A neutral In-on-Ga antisite defect (In_Ga) (site 2 of 3) in In3Ga3PAs5 in Pm, monoclinic (cell size N_atoms = 24) was studied in GW (G₀W₀@r²SCAN), where its theoretical widest gap near the Fermi level equals 0.957 eV and its theoretical gap between filled and empty levels equals 0.957 eV.

Sr2ZrMnO6 in Fm-3m, cubic was studied in r²SCANh (remark: not the ground state), where its theoretical widest gap near the Fermi level equals 3.149 eV, its theoretical gap between filled and empty levels equals 3.149 eV and its largest spin moment on one atom equals 2.659 μB.